Computed values

Compound; Symmetry; Functional; Remark; Formation energy per atom [eV per atom]
CsPtO6I; P312; WC; -; -0.82
Sc2TiGaC; P4/mmm; MACE-MPA-0 (machine-learned potential); -; -0.64
YCuMo2O8; P-1; HSE; -; -2.15
ordered AgAuSe0.75S0.25; Cm; optB86b-vdW; doubtful: it includes the strain energy of another functional's geometry; 0.03
BaAg2SnS2Te2; C2; r²SCAN; -; -0.77
CSi5; I-4m2; HSE; doubtful: it includes the strain energy of another functional's geometry; 0.25
Hf3Mn2In; Cmmm; MACE-MPA-0 (machine-learned potential); -; -0.09
Mg4Rh3Ni; R-3m; optB88-vdW; -; -0.46
TaRu2Al; I-4m2; GGA-PBEsol; -; -0.39
SnCu; P6/mmm; TPSS; -; 0.04
MgPb2Sn2Te5; Imm2; GGA-PBEsol; -; -0.42
Li2MgSnTe4; P2/m; LDA; doubtful: it includes the strain energy of another functional's geometry; -0.60
Pb2CdSSe2; I4mm; HSE; -; -0.58
MgHfIr2; Fm-3m; SOGGA; -; -0.76
CaSe3; Pc; GGA-PBEsol; -; -0.93
Hf3NbCN3; Pm-3m; r²SCAN; -; -1.62